Calculated properties

Bi4Zr4ZnMg3 in No. 107 / optB86b-vdW (remark: doubtful: it includes the strain energy of another functional's geometry) / mixing enthalpy with respect to P4/nmm MgZrBi and P4/nmm ZnZrBi 6.360 meV/atom